MoN2 in P-6m2, #187, (10-10) slab, top layer Mo, then 2 N, from the bulk band edges by r²SCAN -> EA 3.51 eV
C6H6O4 in P21/m, (10-1) surface, ending in O (out of CO2) over O, H, CO (out of CO2) and C2H, from the bulk band edges by HSE06 -> EA 2.74 eV
ZnBe2Se3 in Cc, #9, (010) slab, top layer ZnBeSe, then Se, from the bulk band edges by HSE06 -> EA 2.78 eV
Ca4BiPO in I4mm, (110) surface, ending in half a plane of Ca over Ca2BiPO, from the bulk band edges by r²SCAN -> EA 1.18 eV
CsReO4 in Pnma, #62, (011) slab, top layer Cs, then O, from the bulk band edges by HSE06 -> EA 1.69 eV
Cu2InGaO4 in P-3m1, #164, (10-10) slab, top layer CuO2, then InGa, from the bulk band edges by r²SCAN -> EA 4.27 eV
VIrGe in F-43m, #216, (100) slab, top layer VGe, then Ir, from the bulk band edges by r²SCAN -> EA 3.93 eV
CuMnVO4 in Cmcm, #63, (100) slab, top layer a half layer of O, then CuMnVO2, 2 O and CuMnVO2, from the bulk band edges by r2SCAN+U -> EA 4.06 eV
TlP5 in Pmc2_1, #26, (010) slab, top layer Tl, then P, from the bulk band edges by r²SCAN -> EA 3.44 eV
BaCaCo2F8 in P-1, (110) surface, ending in 2 F over F, from the bulk band edges by HSE06 -> EA 1.78 eV
SrAg2SiSe4 in I222, #23, (011) slab, top layer a half layer of Sr, then Se, from the bulk band edges by HSE06 -> EA 2.46 eV
CrF4 in C2/c, #15, (110) slab, top layer F, then F, F, F, F and F, from the bulk band edges by HSE06 -> EA 7.62 eV
Cu3In2GaSe6 in C2, #5, (001) slab, top layer CuInSe, then Se, from the bulk band edges by r²SCAN -> EA 4.83 eV
K2NaNiF6 in I4/mmm, (101) surface, ending in half a plane of Na over K, from the bulk band edges by r2SCAN+U -> EA 4.39 eV
MgHg2Te3 in Cc, #9, (010) slab, top layer MgHgTe2, then MgHgTe2, from the bulk band edges by HSE06 -> EA 4.59 eV
CrThS3 in Pnma, (001) surface, ending in S over 2 Cr, from the bulk band edges by HSE06 -> EA 2.71 eV